DFT results

* Tl3Y2CrS6 (space group C2/m): r²SCAN effective mass of electrons 2.30 mₑ
* C32H34N2O2S2 (space group P-1): r2SCAN+rVV10 effective mass of electrons 3.00 mₑ
* C14H6Ag2N2O10U (space group P-1, triclinic): r2SCAN+rVV10 1s orbital population per H atom (occupied states) 0.7, barycentre of the filled part of the H 1s band referenced to the valence band edge Ev -6.22 eV
* Mn3O2(BO3) (space group Pbam, orthorhombic): HSE06 computed smallest direct band-gap energy Eg,dir 1.83 eV
* InGa6 (space group P4/nbm): r²SCAN computed band gap 0.00 eV
* BiInO4 (space group Cmmm, orthorhombic): r²SCAN threshold photon energy ħω_ib for interband absorption 0.75 eV, solar absorptance of an opaque sample 81 %, luminous transmittance of a 10 nm thick film 75 %, hyperbolic bandwidth 0.00 eV, mean interband ε″ (800–2500 nm) 1.3
* ScHf2Ti3N6 (space group C2/m): r²SCAN reflectivity (450 nm) 22 %, reflectivity (550 nm) 66 %, reflectivity (633 nm) 80 %, reflectivity (650 nm) 81 %
* BaBe8As6 (space group R-3, rhombohedral): r2SCAN shifted to the HSE06 gap ordinary-ray index of refraction at a wavelength of 589 nm 3.43, refractive index along the c axis at 589 nm 3.37
* Pd5AgGe2 (space group Immm, orthorhombic): r²SCAN plasma frequency ωp 4.52 eV, RMS Fermi velocity 5.95 ×10⁵ m/s, ρλ 15.9 ×10⁻¹⁶ Ω m², plasma frequency along the direction where it is lowest 4.11 eV, largest principal plasma frequency 4.79 eV, product of resistivity and electron mean free path along the most favourable axis 13.5 ×10⁻¹⁶ Ω m²
* MgNi6In8 (space group R-3, rhombohedral): r²SCAN plasma frequency ωp 4.58 eV, RMS Fermi velocity 6.52 ×10⁵ m/s, ρλ 16.4 ×10⁻¹⁶ Ω m², plasma frequency along the direction where it is lowest 4.11 eV, largest principal plasma frequency 4.80 eV, product of resistivity and electron mean free path along the most favourable axis 15.5 ×10⁻¹⁶ Ω m²
* NaSrVF6 (space group P312, trigonal): r2SCAN+U hole effective mass along the c axis 41 mₑ
* Sc6Ag5Bi (space group Immm, orthorhombic): r²SCAN unscreened Drude plasma energy 3.05 eV, smallest eigenvalue of the unscreened plasma frequency tensor 2.70 eV, lowest plasmon frequency 11.80 eV, solar absorptance of an opaque sample 49 %, luminous transmittance of a 10 nm thick film 38 %, hyperbolic bandwidth 0.00 eV
* YMo3B7 (space group Pnma): r²SCAN reflectivity (450 nm) 50 %, reflectivity (550 nm) 51 %, reflectivity (633 nm) 52 %, reflectivity (650 nm) 52 %
* CuGeF6 (space group P2_1/c, monoclinic): r²SCAN rigidity modulus 30.7 GPa, Young's modulus 76.3 GPa, Poisson's ratio 0.24, volumetric mass density 4.56 g/cc, inverse volume compressibility 46.9 GPa, Ranganathan–Ostoja-Starzewski anisotropy index 0.74
* BaCaTaN3 (space group Cmcm, orthorhombic): r²SCAN ∂Eg/∂p 6.6 meV/GPa, computed change in band gap per unit volumetric strain -0.76 eV, computed aV (lowest direct gap) 0.66 eV, inverse volume compressibility 114 GPa
* Cu2SnF8 (space group C2/m, monoclinic): r²SCAN hull distance 49 meV per atom, cohesive energy Ec 3.82 eV atom⁻¹, volumetric mass density 4.83 g/cc, SOC-corrected formation energy -2.177 eV atom⁻¹
* ordered LaMg0.5Zn2.5 (space group Cmcm, orthorhombic): r²SCAN La-5d N(EF) per eV per La atom 1.39, La-4f N(EF) per eV per La atom 0.12, Zn-3d N(EF) per eV per Zn atom 0.009
* La8RhGa2 (space group C2/m, monoclinic): r²SCAN average Bader volume per La atom 29.2 Å3, average Bader volume per Rh atom 32.4 Å3, average Bader volume per Ga atom 33.1 Å3
* Pb2ZnPuO8 (space group C2/m): HSE06 computed band gap 2.26 eV
* Ta3In (space group P4/mmm, tetragonal): r²SCAN 5d orbital population per Ta atom (occupied states) 4.0, occupied Ta 5d band centre relative to EF -2.10 eV, 5s orbital population per In atom (occupied states) 1.0, occupied In 5s band centre relative to EF -6.70 eV, 5p orbital population per In atom (occupied states) 2.5, occupied In 5p band centre relative to EF -3.16 eV
* Rb2CeCl8 (space group C2/m): r2SCAN+rVV10 shifted to the HSE06 gap direct-transition absorption onset at α = 1 × 10⁴ cm⁻¹ 3.12 eV, computed E_onset − Eg 0.21 eV, direct-transition absorption onset at α = 10 × 10⁴ cm⁻¹ 3.43 eV, α_dir(589 nm) 0.00 per μm, maximum theoretical PV efficiency for a 0.5-micrometer-thick absorber (direct absorption only) 3.2 %
* C3H7N2NaO5 (space group P2_12_12_1, orthorhombic): r2SCAN+rVV10 effective mass of electrons 5.70 mₑ
* C14H14CdN2O5 (space group P-1, triclinic): r2SCAN+rVV10 K/G 2.50, P-wave velocity VP 3.88 km s⁻¹, transverse sound velocity 1.98 km s⁻¹, vm 2.22 km s⁻¹, T_Debye 313 K, κL,min 0.98 W/mK
* BiFeO3 (space group R-3c): r2SCAN+U hull distance 65 meV per atom, volumetric mass density 8.68 g/cc, SOC-corrected formation energy -1.374 eV atom⁻¹; vs experimental value: BiFeO3 (R3c): density = 8.37 g/cm³
* Ra4PbF10 (space group R-3m, rhombohedral): r2SCAN shifted to the HSE06 gap + SOC direct-transition absorption onset at α = 1 × 10⁴ cm⁻¹ 5.91 eV, computed E_onset − Eg 0.03 eV, direct-transition absorption onset at α = 10 × 10⁴ cm⁻¹ 5.94 eV, α_dir(589 nm) 0.00 per μm, maximum theoretical PV efficiency for a 0.5-micrometer-thick absorber (direct absorption only) 0.0 %
* ScPt2In7 (space group I4/mmm, tetragonal): r²SCAN average Bader volume per Sc atom 13.2 Å3, average Bader volume per Pt atom 25.2 Å3, average Bader volume per In atom 22.5 Å3
* Sr2CuNpS5 (space group Cmc2_1, orthorhombic): r²SCAN 3d orbital population per Cu atom (occupied states) 9.6, barycentre of the filled part of the Cu 3d band referenced to the valence band edge Ev -2.17 eV, 6d orbital population per Np atom (occupied states) 2.5, 5f orbital population per Np atom (occupied states) 4.0, barycentre of the filled part of the Np 5f band referenced to the valence band edge Ev -1.19 eV, 3p orbital population per S atom (occupied states) 4.9
* YScIn (space group P6_3/mmc, hexagonal): r²SCAN average spin moment per Y atom including induced moments 0.46 μB, average spin moment per Sc atom including induced moments 0.39 μB
* PbMgCd2F8 (space group P2/m, monoclinic): r²SCAN effective mass of conduction electrons along a direction inclined 3° to the reciprocal lattice vector a* 0.80 mₑ, b-axis electron effective mass 1.0 mₑ, electron effective mass along a direction 3° from [001] 1.1 mₑ
* CsAcMgS3 (space group P2_1/m, monoclinic): r2SCAN+rVV10 average Bader volume per Cs atom 39.2 Å3, average Bader volume per Mg atom 6.2 Å3, average Bader volume per Ac atom 25.5 Å3, average Bader volume per S atom 39.3 Å3
* Sc4FePd3 (space group P4/mmm, tetragonal): r²SCAN absorption cross section per particle volume (C_abs/V) for a small sphere immersed in water, 400 to 700 nm 28 μm²/μm³, absorption cross section per particle volume (C_abs/V) for a small sphere immersed in water, 700 to 1350 nm 6.3 μm²/μm³
* HfVSe4 (space group C2/m, monoclinic): r2SCAN+rVV10 worst-axis ρ0λ 126 ×10⁻¹⁶ Ω m², current spin polarization 22 %